Within a collision-limit estimate on ωB97M-V//PBE0-D3(BJ), the gas-phase reaction GeMe3(Me-amd) → GeMe3 + Me-amd (Me-amd: N,N'-dimethylacetamidinato) (remark: not checked against measurements; unsure, as CCSD(T) disagrees) is found to have a log10 of an upper bound on the high-pressure rate constant in s⁻¹ at 200 °C of -16.3, a log10 of an upper bound on the high-pressure rate constant in s⁻¹ at 300 °C of -9.9 and a log10 of an upper bound on the high-pressure rate constant in s⁻¹ at 400 °C of -5.4. Within a collision-limit estimate on PBE0-D3(BJ), the gas-phase reaction HfF3(OH) → HfF2(OH) + F (remark: not checked against measurements) is found to have a log10 of an upper bound on the high-pressure rate constant in s⁻¹ at 200 °C of -54.2, a log10 of an upper bound on the high-pressure rate constant in s⁻¹ at 300 °C of -41.8 and a log10 of an upper bound on the high-pressure rate constant in s⁻¹ at 400 °C of -33.1. Within a collision-limit estimate on ωB97M-V//PBE0-D3(BJ), the gas-phase reaction Hf(MeCp)(OH)3 → Hf(MeCp)(OH)2 + OH (remark: not checked against measurements) is found to have a log10 of an upper bound on the high-pressure rate constant in s⁻¹ at 200 °C of -39.1, a log10 of an upper bound on the high-pressure rate constant in s⁻¹ at 300 °C of -29.2 and a log10 of an upper bound on the high-pressure rate constant in s⁻¹ at 400 °C of -22.2. Within a collision-limit estimate on ωB97M-V//PBE0-D3(BJ), the gas-phase reaction [GaH3]2 → 2 GaH3 (remark: not checked against measurements) is found to have a log10 of an upper bound on the high-pressure rate constant in s⁻¹ at 200 °C of 6.0, a log10 of an upper bound on the high-pressure rate constant in s⁻¹ at 300 °C of 7.8 and a log10 of an upper bound on the high-pressure rate constant in s⁻¹ at 400 °C of 9.1. Within a collision-limit estimate on ωB97M-V//PBE0-D3(BJ), the gas-phase reaction AlH3(NMe3) → AlH2(NMe3) + H (remark: not checked against measurements) is found to have a log10 of an upper bound on the high-pressure rate constant in s⁻¹ at 200 °C of -24.8, a log10 of an upper bound on the high-pressure rate constant in s⁻¹ at 300 °C of -17.5 and a log10 of an upper bound on the high-pressure rate constant in s⁻¹ at 400 °C of -12.3. Within a collision-limit estimate on CCSD(T)//PBE0-D3(BJ), the gas-phase reaction La(tBu)Cl2 → LaCl2 + tBu (remark: not checked against measurements) is found to have a log10 of an upper bound on the high-pressure rate constant in s⁻¹ at 200 °C of -8.4, a log10 of an upper bound on the high-pressure rate constant in s⁻¹ at 300 °C of -3.6 and a log10 of an upper bound on the high-pressure rate constant in s⁻¹ at 400 °C of -0.2. Within a collision-limit estimate on CCSD(T)//PBE0-D3(BJ), the gas-phase reaction Mo(MeCp)(CO)2(NO) → Mo(MeCp)(CO)2 + NO (remark: not checked against measurements; a ground state's spin is unsure) is found to have a log10 of an upper bound on the high-pressure rate constant in s⁻¹ at 200 °C of -19.6, a log10 of an upper bound on the high-pressure rate constant in s⁻¹ at 300 °C of -12.8 and a log10 of an upper bound on the high-pressure rate constant in s⁻¹ at 400 °C of -8.1. Within a collision-limit estimate on ωB97M(2)//PBE0-D3(BJ), the gas-phase reaction Ge(iBu)Cl3 → GeCl3 + iBu (remark: not checked against measurements) is found to have a log10 of an upper bound on the high-pressure rate constant in s⁻¹ at 200 °C of -16.7, a log10 of an upper bound on the high-pressure rate constant in s⁻¹ at 300 °C of -10.2 and a log10 of an upper bound on the high-pressure rate constant in s⁻¹ at 400 °C of -5.7.